crystal & system & method & remark & energy of the quartet relative to the doublet [kJ/mol] \\
\hline
gaseous Rh(N(CH3)2)F5 & - & ωB97M-V//ωB97X-D3(BJ) & spin-contaminated & 20.3 \\
gaseous Ni(CH3NC(CH2)NCH3)(Me-amd) & Me-amd: N,N'-dimethylacetamidinate & ωB97M-V//ωB97X-D3(BJ) & - & 16.7 \\